Calculated properties

Within PBEsol on r2SCAN geometries, gold diffusion by exchange with a vacancy in HfN [Fm-3m] (substitutional on the Hf site, paired with a Hf vacancy, chemical potentials limited by the elemental phases or spontaneous vacancy formation, competing compounds neglected) (remark: the same calculation in r2SCAN missed its lab check; diffusion in real samples may be far faster) is found to have a diffusion activation energy at the equilibrium vacancy concentration under Hf-rich conditions of 5.13 eV and a diffusion activation energy at the equilibrium vacancy concentration under N-rich conditions of 3.23 eV. An added Al atom (bonded to 1 O at 1.95 Å and 8 W at 2.65 to 3.18 Å; in the electrode's outer plane) at Al on W's site (in the electrode's outer plane) in a stack of W(110)/a-Al2O3/W(110) MIM structure with 6.2 added oxygen atoms per nm² was studied in r2SCAN (remark: one small model of the interface; the stack has a lower, rebuilt form; includes a wider rearrangement of the stack), where its net atomic charge of Al from Bader analysis of the ground state equals 1.71 e. Within CCSD(T)//ωB97X-D3(BJ), H⁺ fragment ion production via e⁻ + BeH2 → BeH + H⁺ + 2e⁻ in the gas phase (remark: not checked against measurements) is found to have a 0 K thermochemical limit for the reaction of 17.59 eV. the gas-phase reaction Ir(allyl)(chd) → Ir(chd) + allyl (chd: 1,3-cyclohexadiene) was studied in PBE0-D3(BJ) (remark: not checked against measurements), where its BDE_298 equals 397.0 kJ/mol and its reaction entropy at 298 K and 1 bar equals 193 J/(mol K). the polar Pca2₁ phase of Hf0.25Zr0.75O2 with 6.25 cat.% Ce (zero stress, one Zr23Hf7Ce2O64 special quasirandom structure (SQS)) was studied in r2SCAN, where its a-axis lattice parameter equals 5.296 Å, its lattice constant b equals 5.089 Å and its lattice parameter c equals 5.116 Å. Within HSE06, Mo on B's site in free-standing monolayer h-BN (remark: such sites, shapes and spins missed their lab check) is found to have a M_tot (spin only, q = -1) of 4 μB, a dNN(Mo–N), q = -1 of 2.01 Å and a net Bader charge of Mo in the -1 charge state of 0.90 e. An In atom (bonded to 5 O at 2.06 to 2.19 Å) in amorphous oxide with a metal composition of In:Ga:Zn = 4:2:3 (melt-quench model no. 6, without defects) was studied in HSE06 on r2SCAN geometries (remark: such values missed their lab check, which had only other elements; a learned potential made the glass), where its ¹¹⁵In nuclear quadrupole coupling constant (C_Q) equals 177 MHz. the gas-phase dissociative electron attachment e⁻ + HfOCl2 → HfCl2 + O⁻ was studied in B2GP-PLYP-D3(BJ)//ωB97X-D3(BJ) (remark: not checked against measurements; spin-contaminated), where its 0 K thermochemical limit for the reaction equals 5.98 eV.